Computed values

## bulk ZnTe (F-43m) in which 3.12% of the zinc sites are occupied by sodium (impurity density 5.6×10²⁰ cm⁻³), periodic array of neutral dopants, at the undoped r2SCAN+rVV10 lattice, no spin-orbit coupling
TASK on r²SCAN geometries results
remark: not checked against measurements
free holes per dopant: 1

## ZnTe (F-43m) with As on 3.12% of the Te sites (5.6×10²⁰ cm⁻³), periodic array of neutral dopants, at the undoped r2SCAN+rVV10 lattice, no spin-orbit coupling
TASK on r²SCAN geometries results
remark: not checked against measurements
free holes per dopant: 1